Computed values

Pt(CH₃)(CO)₂* fragmentation step giving Pt(CH₃)(CO)* + CO* on an Pt(111) slab by harmonic transition-state theory on rev-vdW-DF2 (remark: this method missed its lab check on barriers; a ligand is bound by another atom than usual) => log10 of the forward rate constant in s⁻¹ (200 °C) 11.8, log10 of the forward rate constant in s⁻¹ (300 °C) 12.1, log10 of the forward rate constant in s⁻¹ (400 °C) 12.3
scission of SiH₃CH₃* into CH₃* and SiH₃* on Si-terminated TiSi₂ (111) in the C54 structure, precovered with 3.7 N(CH₃)₂ per nm², slab area 1.36 × 10⁻¹⁴ cm² per cell by harmonic transition-state theory on RPBE//rev-vdW-DF2 (remark: the layer rearranges into a higher form than its reference, and a lower one may exist; the reactant is unbound in this method, so this means little) => log10 of the forward rate constant in s⁻¹ (200 °C) -14.4, log10 of the forward rate constant in s⁻¹ (300 °C) -10.1, log10 of the forward rate constant in s⁻¹ (400 °C) -7.1
the reaction Mo(PhEt)2* + O* → Mo(PhEt)* + cyclo[C(CH2CH3)CHCH(O)CHCHCH]* on Mo(111), PhEt: ethylbenzene by harmonic transition-state theory on RPBE//rev-vdW-DF2 (remark: an adsorbate's ring lies on the surface, and has nearly left its metal; the barrier may be far too high, as the path may not begin at the reactant's lowest pose; only an estimate, as no saddle converged) => log10 of the forward rate constant in s⁻¹ (200 °C, per site at unit coverages) 7.6, log10 of the forward rate constant in s⁻¹ (300 °C, per site at unit coverages) 8.4, log10 of the forward rate constant in s⁻¹ (400 °C, per site at unit coverages) 9.0
the reaction CH3CH(CH3)OH* → CH3C(CH3)OH* + H* on Ru(0001) precovered with 2.9 CH2CHCH2 per nm², 1.02 nm² cell by harmonic transition-state theory on RPBE//rev-vdW-DF2 (remark: may be too fast, as any rise to the separated fragments isn't counted; the reactant is unbound in this method, so this means little) => log10 of the forward rate constant in s⁻¹ (200 °C) -1.3, log10 of the forward rate constant in s⁻¹ (300 °C) 1.0, log10 of the forward rate constant in s⁻¹ (400 °C) 2.7
reaction Cu(P(CH3)3)(acac)* → Cu(CH3C(O)CHC(CH2)O)(P(CH3)3)* + H* on Al-terminated θ-CuAl2(001) precovered with 16.4 H per nm², 1.83 nm² cell, acac: acetylacetonate by harmonic transition-state theory on rev-vdW-DF2 (remark: this method missed its lab check on clean surfaces' barriers; the surface itself rearranges; a bond is so stretched that an adsorbate may be little more than its pieces; the layer rearranges into a higher form than its reference, and a lower one may exist; an adsorbed state may be short-lived; it may split as it lands; may include a further rebuilding of the surface; a lower path, on which other bonds change too, may exist; may be too fast, as any rise to the separated fragments isn't counted) => log10 of the forward rate constant in s⁻¹ (200 °C) -5.7, log10 of the forward rate constant in s⁻¹ (300 °C) -2.4, log10 of the forward rate constant in s⁻¹ (400 °C) -0.1
Si₂H₆(ads) → SiH₃SiH₂(ads) + H(ads) on Me-amd-precovered (2.5 nm⁻²) Ir(111), 1.61 nm² cell, Me-amd: N,N'-dimethylacetamidinate by harmonic transition-state theory on optB88-vdW//rev-vdW-DF2 (remark: the same calculation in rev-vdW-DF2 missed its lab check on clean surfaces' barriers; it may split as it lands; the saddle is mainly another motion than the bond's breaking; further bonds break past the saddle) => log10 of the forward rate constant in s⁻¹ (200 °C) 7.9, log10 of the forward rate constant in s⁻¹ (300 °C) 8.5, log10 of the forward rate constant in s⁻¹ (400 °C) 8.9
decomposition of adsorbed Mo(C₆H₆)₂(NH₃) to adsorbed Mo(C₆H₆)(NH₃) and C₆H₆ over the Mo/N-terminated (001) surface of β-Mo₂N by harmonic transition-state theory on RPBE//rev-vdW-DF2 (remark: an adsorbate's ring lies on the surface, and has nearly left its metal) => log10 of the forward rate constant in s⁻¹ (200 °C) 7.7, log10 of the forward rate constant in s⁻¹ (300 °C) 8.8, log10 of the forward rate constant in s⁻¹ (400 °C) 9.6
Si₃H₈* → SiH₃SiHSiH₃* + H* step on Si-terminated t-MoSi₂(112) at a (CH₃)₃CN precoverage of 2.4 nm⁻², slab area 1.65 × 10⁻¹⁴ cm² per cell by harmonic transition-state theory on optB88-vdW//rev-vdW-DF2 (remark: the same calculation in rev-vdW-DF2 missed its lab check on clean surfaces' barriers; the barrier may be too low, as DFT didn't follow the whole path) => log10 of the forward rate constant in s⁻¹ (200 °C) 3.8, log10 of the forward rate constant in s⁻¹ (300 °C) 5.1, log10 of the forward rate constant in s⁻¹ (400 °C) 6.1, log10 of the reaction probability per collision from the gas (300 °C, if the layer doesn't block it) -6.8